- ferroelectric orthorhombic hafnium oxide, W_Hf, charge -1, spin 3/2, about C1 symmetry, nucleus: O with 3 Hf at 2.10 to 2.23 Å and 1 W at 2.23 Å, 2.23 Å from the atom with the most spin: PBEsol on HSE06 geometries (remark: the electron may be partly the host's own) isotropic ¹⁷O hyperfine constant A_iso -3.54 MHz, electron–nuclear dipolar coupling constant T for ¹⁷O (A∥ = A_iso + 2T) 1.40 MHz, CQ(¹⁷O) -1.77 MHz, integrated spin magnetization in the atom's Voronoi volume 0.078 electrons
- monoclinic zirconia, Ge_Zr-V_O, charge +1, spin 1/2, on the O site with 3 Zr at a mean 2.09 Å, about C1 symmetry, nucleus: O with 1 Ge at 1.96 Å and 2 Zr at 2.09 to 2.11 Å, 1.96 Å from the atom with the most spin: r2SCAN on HSE06 geometries (remark: this charge is never the stable one; in a test radical the isotropic part was over 25% off the all-electron value) isotropic ¹⁷O hyperfine constant A_iso -61.3 MHz, electron–nuclear dipolar coupling constant T for ¹⁷O (A∥ = A_iso + 2T) -17.6 MHz
- theta-alumina [C2/m], F_O-V_O, charge 0, spin 1/2, on the O site with 3 Al at a mean 1.83 Å and the O site with 3 Al at a mean 1.79 Å, about C1 symmetry, nucleus: O with 4 Al at 1.79 to 2.04 Å, 3.06 Å from the atom with the most spin: PBEsol on HSE06 geometries isotropic ¹⁷O hyperfine constant A_iso -66.4 MHz, electron–nuclear dipolar coupling constant T for ¹⁷O (A∥ = A_iso + 2T) -5.57 MHz, CQ(¹⁷O) -1.17 MHz, integrated spin magnetization in the atom's Voronoi volume 0.053 electrons